DFT results

DFT (PBEsol) run on Si (I41/amd), neutral point defect Cu_i, 32-atom supercell at -0.8% (001) epitaxial strain finished: maximum change in position of a host atom = 0.073 Å